First-principles data

Compound & Space group & Method & Average energy of a set of vacancies [eV] \\
\hline
MnFe$_4$Ga & P3m1 & r2SCAN & 0.88 \\
Fe3Ir & Fm-3m & r2SCAN & 1.85 \\
ZrMn$_6$AlSn$_5$ & P$\bar{6}$m2 & r2SCAN & 1.18 \\
Mn$_3$Co$_4$Ga & Im$\bar{3}$m & r2SCAN & 1.63 \\